Computed values

We ran r2SCAN+rVV10 on ZnIn2Te4 [I-4] and found that its mass density is 5.72 g/cm^3, its formation energy with respect to competing phases is -17 meV/atom and its cohesion energy is 2.90 eV/atom. As measured, it has a density of 5.82 g/cm³ (thiogallate). When Ba3ZnAl4 [Pmmn] is calculated with r2SCAN, the mass density is 3.86 g/cm^3, the formation energy with respect to competing phases is 18 meV/atom, the cohesion energy is 3.02 eV/atom and the N(EF) is 0.43 per eV per atom. When Sr2FeO4 [I4/mmm] is calculated with r2SCAN, the mass density is 5.37 g/cm^3, the formation energy with respect to competing phases is -22 meV/atom and the N(EF) is 0.11 per eV per atom. When HfNbC2 [R-3m] is calculated with r2SCAN, the mass density is 10.38 g/cm^3, the formation energy with respect to competing phases is -5 meV/atom, the cohesion energy is 7.90 eV/atom and the N(EF) is 0.31 per eV per atom. When Hf2TiN2 [C2/m] is calculated with r2SCAN, the mass density is 11.04 g/cm^3, the formation energy with respect to competing phases is 28 meV/atom, the cohesion energy is 7.01 eV/atom and the N(EF) is 0.371 per eV per atom. When Cu2MgSnS4 [I-4] is calculated with r2SCAN+rVV10, the mass density is 4.06 g/cm^3, the formation energy with respect to competing phases is 30 meV/atom and the cohesion energy is 3.96 eV/atom. We ran r2SCAN on La4ThSb5 [I4/m] and found that its mass density is 6.71 g/cm^3, its formation energy with respect to competing phases is 1 meV/atom, its cohesion energy is 4.91 eV/atom and its N(EF) is 0.27 per eV per atom. We ran r2SCAN+rVV10 on Hg4Te3Se [Pmn21] and found that its mass density is 7.89 g/cm^3, its formation energy with respect to competing phases is 16 meV/atom, its cohesion energy is 1.82 eV/atom and its N(EF) is 0.00 per eV per atom. When ilmenite CdTiO3 [R-3] is calculated with r2SCAN, the mass density is 5.85 g/cm^3, the formation energy with respect to competing phases is -27 meV/atom and the cohesion energy is 5.40 eV/atom. Experiment gives it a density of 5.8 g/cm³ (ilmenite). We ran r2SCAN+rVV10 on LiAcBi [P4/nmm] and found that its mass density is 8.28 g/cm^3, its formation energy with respect to competing phases is 36 meV/atom, its cohesion energy is 3.55 eV/atom and its N(EF) is 0.19 per eV per atom. We ran r2SCAN on Pd3Ge [I4/mcm] and found that its mass density is 10.93 g/cm^3, its formation energy with respect to competing phases is 21 meV/atom, its cohesion energy is 4.46 eV/atom and its N(EF) is 0.15 per eV per atom. We ran r2SCAN on Zr2Se2S [C2/m] and found that its mass density is 5.56 g/cm^3, its formation energy with respect to competing phases is 20 meV/atom, its cohesion energy is 5.55 eV/atom and its N(EF) is 0.50 per eV per atom. We ran r2SCAN on CsTbTe4 [P4/nbm] and found that its mass density is 5.87 g/cm^3 and its formation energy with respect to competing phases is -13 meV/atom. We ran r2SCAN on Pu2Ir2Zn [Immm] and found that its mass density is 15.51 g/cm^3, its formation energy with respect to competing phases is 3 meV/atom, its cohesion energy is 5.08 eV/atom and its N(EF) is 1.29 per eV per atom. We ran r2SCAN+rVV10 on AgS [C2/m] and found that its mass density is 5.60 g/cm^3, its formation energy with respect to competing phases is 154 meV/atom, its cohesion energy is 3.06 eV/atom and its N(EF) is 0.17 per eV per atom. We ran r2SCAN on Mo9Se11 [P6_3/m] and found that its mass density is 5.96 g/cm^3, its formation energy with respect to competing phases is 52 meV/atom, its cohesion energy is 4.49 eV/atom and its N(EF) is 0.45 per eV per atom. We ran r2SCAN on GdSF [P4/nmm] and found that its mass density is 6.86 g/cm^3, its formation energy with respect to competing phases is -38 meV/atom and its cohesion energy is 5.93 eV/atom. In experiments on it, the density is 6.85 g/cm³ (tetragonal PbFCl type, X-ray density). We ran r2SCAN on MgGa2 [Pbam] and found that its mass density is 4.91 g/cm^3, its formation energy with respect to competing phases is 7 meV/atom, its cohesion energy is 2.61 eV/atom and its N(EF) is 0.26 per eV per atom. We ran r2SCAN+rVV10 on Cu2CdSiS4 [I-42m] and found that its mass density is 4.37 g/cm^3, its formation energy with respect to competing phases is -15 meV/atom and its cohesion energy is 3.97 eV/atom. As measured, Cu2CdSiS4 (low-temperature, orthorhombic, Pmn21) has a density of 4.2621 g/cm³ (X-ray density). We ran r2SCAN on YCoGe [Pnma] and found that its mass density is 6.83 g/cm^3, its formation energy with respect to competing phases is 26 meV/atom, its cohesion energy is 4.87 eV/atom and its N(EF) is 0.46 per eV per atom. We ran r2SCAN+rVV10 on Sc2GeSe [P4/mmm] and found that its mass density is 4.90 g/cm^3, its formation energy with respect to competing phases is 20 meV/atom, its cohesion energy is 5.22 eV/atom and its N(EF) is 0.23 per eV per atom. We ran r2SCAN+rVV10 on Cd3Te2S [Imm2] and found that its mass density is 5.56 g/cm^3, its formation energy with respect to competing phases is 21 meV/atom and its cohesion energy is 2.58 eV/atom. We ran r2SCAN on MgZrAl2 [P4/mmm] and found that its mass density is 3.84 g/cm^3, its formation energy with respect to competing phases is 53 meV/atom, its cohesion energy is 4.05 eV/atom and its N(EF) is 0.27 per eV per atom. When Cs2Cu2Sb2Se5 [P-1] is calculated with r2SCAN+rVV10, the mass density is 5.16 g/cm^3, the formation energy with respect to competing phases is 6 meV/atom and the cohesion energy is 3.29 eV/atom.